Formula & Space group & System & Theory & Remark & Result \\
\hline
cubic iridium & Fm-3m & freestanding 1.16 nm (100) film, thickness: 6 atomic layers, adsorbate: F (ordered, top side only), coverage: 6.7 atoms/nm² & PBEsol on rescaled r2SCAN geometries & - & DOS(EF) normalised by the number of atoms in the conductor 0.911 states/(eV atom) \\
cubic ruthenium aluminide & Pm-3m & free-standing [110] NW (diameter 0.8 nm), wire stoichiometry Al8Ru8, 16 atoms in the 1D unit cell & RPBE on rescaled r2SCAN geometries & - & Fermi-level DOS per atom 0.736 states/(eV atom) \\
hexagonal niobium disilicide & P6_222 & randomly distributed O interstitials, c = 3.2/100 per lattice site & PBEsol & - & Fermi-level DOS per atom 0.38 states/(eV atom) \\
amorphous TiN & - & melt-quenched & LDA on PBEsol geometries & one sample is partly crystalline; a learned potential made the glass & g(EF) 0.45 states/(eV atom); energy above the Fm-3m crystal 0.466 eV/atom \\
Ru2Si & Pnma & randomly placed Ru atoms on Si sites, 6.2 per 100 lattice sites, or 19% of the Si sites & PBEsol & - & Fermi-level DOS per atom 0.75 states/(eV atom) \\
CoSi2 & Fm-3m & free-standing 1.84 nm thick (111) film, 18 atomic layers, both faces Si-terminated and cut 0.77 Å above the next Co layer, with 8.2 O atoms/nm² adsorbed in an ordered layer on the top face & RPBE on rescaled r2SCAN geometries & - & DOS(EF) normalised by the number of atoms in the conductor 0.459 states/(eV atom) \\
cubic rhodium metal & Fm-3m & freestanding 1.71 nm (100) film, 9-layer slab & RPBE on rescaled r2SCAN geometries & - & Fermi-level DOS per atom 1.47 states/(eV atom) \\
TaN & P-6m2 & randomly placed Al atoms on Ta sites, 5.9 per 100 lattice sites, or 12% of the Ta sites & r2SCAN on PBEsol geometries & - & Fermi-level DOS per atom 0.24 states/(eV atom) \\
cubic cobalt monosilicide & P2_13 & free-standing [111] NW (diameter 0.98 nm), wire stoichiometry Co27Si27, 54 atoms in the 1D unit cell & r²SCAN & partly reconstructed from the ideal cut; magnetic here, unlike the bulk, perhaps spuriously & Fermi-level DOS per atom 0.197 states/(eV atom) \\
orthorhombic nickel monosilicide & Pnma & freestanding 0.77 nm (100) film, 12 atomic layers thick, terminated on each side by Si 0.87 Å above the next Ni plane before relaxation, ordered top-side F adsorption at 5.4×10¹⁴ atoms/cm² & RPBE on rescaled r2SCAN geometries & - & DOS(EF) normalised by the number of atoms in the conductor 0.527 states/(eV atom) \\
cubic molybdenum & Im-3m & freestanding 0.67 nm (110) film, 3-layer slab & PBEsol + non-self-consistent spin-orbit coupling on rescaled r2SCAN geometries & - & Fermi-level DOS per atom 0.908 states/(eV atom) \\
cubic intermetallic IrAl & Pm-3m & randomly distributed O interstitials, c = 2.8/100 per lattice site & LDA on PBEsol geometries & - & Fermi-level DOS per atom 0.24 states/(eV atom) \\
cubic tantalum metal & Im-3m & freestanding 0.7 nm (110) film, thickness: 3 atomic layers, adsorbate: N (ordered, top side only), coverage: 6.5 atoms/nm² & PBEsol + non-self-consistent spin-orbit coupling on rescaled r2SCAN geometries & - & DOS(EF) normalised by the number of atoms in the conductor 1.13 states/(eV atom) \\
cubic cobalt aluminide & Pm-3m & free-standing [110] NW (diameter 0.46 nm), wire stoichiometry Al3Co3, 6 atoms in the 1D unit cell & RPBE on rescaled PBEsol geometries & partly reconstructed from the ideal cut & Fermi-level DOS per atom 0.422 states/(eV atom) \\
cubic platinum & Fm-3m & freestanding 4.98 nm (111) film, 22-layer slab & PBEsol + non-self-consistent spin-orbit coupling & - & Fermi-level DOS per atom 1.77 states/(eV atom) \\
cubic gold & Fm-3m & freestanding 1.19 nm (111) film, 5-layer slab & RPBE on rescaled r2SCAN geometries & - & Fermi-level DOS per atom 0.322 states/(eV atom) \\
hexagonal cobalt & P6_3/mmc & free-standing [2-1-10] NW (diameter 1.27 nm), 30-atom repeat unit & PBEsol & a lower magnetic state may have been missed & Fermi-level DOS per atom 1.02 states/(eV atom) \\
hexagonal palladium silicide & P-62m & freestanding 1.12 nm (10-10) film, 14-atomic-layer slab, Pd-terminated on both sides, unrelaxed spacing of 0.34 Å to the subsurface Si layer & PBEsol + non-self-consistent spin-orbit coupling on rescaled r2SCAN geometries & - & Fermi-level DOS per atom 0.237 states/(eV atom) \\
tetragonal molybdenum disilicide & I4/mmm & free-standing [100] NW (diameter 1.06 nm), wire stoichiometry Mo7Si14, 21 atoms in the 1D unit cell & r²SCAN & magnetic here, unlike the bulk, perhaps spuriously; functionals differ widely on its moments; its moments gain little, and may vanish with more k-points & Fermi-level DOS per atom 0.319 states/(eV atom) \\
cubic tantalum monocarbide & Fm-3m & titanium atoms randomly occupying tantalum lattice sites, 2.9 defects per 100 lattice sites, i.e. 6% of the Ta sublattice & PBEsol & - & Fermi-level DOS per atom 0.30 states/(eV atom) \\
tetragonal copper dialuminide & I4/mcm & freestanding 3 nm (101) film, 48-atomic-layer slab, Al-terminated on both sides, unrelaxed spacing of 0.34 Å to the subsurface Cu layer & RPBE on rescaled r2SCAN geometries & - & Fermi-level DOS per atom 0.344 states/(eV atom) \\
cubic elemental silver & Fm-3m & freestanding 2.37 nm (111) film, 10-layer slab & RPBE on rescaled r2SCAN geometries & - & Fermi-level DOS per atom 0.289 states/(eV atom) \\
Al3Sc & Pm-3m & free-standing 0.71 nm thick (111) film, 3 atomic layers, with 3.5 Cl atoms/nm² adsorbed in an ordered layer on the top face & r²SCAN & - & DOS(EF) normalised by the number of atoms in the conductor 0.479 states/(eV atom) \\
cubic titanium monocarbide & Fm-3m & hydrogen atoms randomly occupying carbon lattice sites, 12.0 defects per 100 lattice sites, i.e. 24% of the C sublattice & LDA on PBEsol geometries & - & Fermi-level DOS per atom 0.36 states/(eV atom) \\
amorphous Cu80Si20 & - & melt-quenched & LDA on PBEsol geometries & a learned potential made the glass & g(EF) 0.25 states/(eV atom) \\
NiAl & Pm-3m & free-standing 0.91 nm diameter [100] nanowire, 16 atoms per repeat, as Al8Ni8 & r²SCAN & magnetic here, unlike the bulk, perhaps spuriously; functionals differ widely on its moments & Fermi-level DOS per atom 0.519 states/(eV atom) \\
hexagonal ruthenium metal & P6_3/mmc & freestanding 0.47 nm (10-10) film, 4 atomic planes, both surfaces ending in Ru 0.78 Å above the adjacent plane as cut & r²SCAN & - & Fermi-level DOS per atom 1.36 states/(eV atom) \\
tetragonal titanium trialuminide & I4/mmm & free-standing [100] NW (diameter 0.65 nm), D022 structure, 8 atoms per repeat, as Al6Ti2 & r²SCAN & magnetic here, unlike the bulk, perhaps spuriously & Fermi-level DOS per atom 0.215 states/(eV atom) \\
cubic copper & Fm-3m & freestanding 0.62 nm (111) film, thickness: 3 atomic layers, adsorbate: N (ordered, top side only), coverage: 9 atoms/nm² & RPBE on rescaled r2SCAN geometries & - & DOS(EF) normalised by the number of atoms in the conductor 0.492 states/(eV atom) \\
ZrN & Fm-3m & randomly placed Al atoms on Zr sites, 2.9 per 100 lattice sites, or 6% of the Zr sites & r2SCAN on PBEsol geometries & - & Fermi-level DOS per atom 0.31 states/(eV atom) \\
hexagonal pentatitanium trisilicide & P6_3/mcm & Ti lattice sites left vacant at random, 6.2 defects per 100 lattice sites, i.e. 10% of the Ti sublattice & r2SCAN on PBEsol geometries & - & Fermi-level DOS per atom 0.56 states/(eV atom) \\
cubic niobium metal & Im-3m & freestanding 0.23 nm (110) film, 1 ML thick & PBEsol + non-self-consistent spin-orbit coupling on rescaled r2SCAN geometries & - & Fermi-level DOS per atom 1.77 states/(eV atom) \\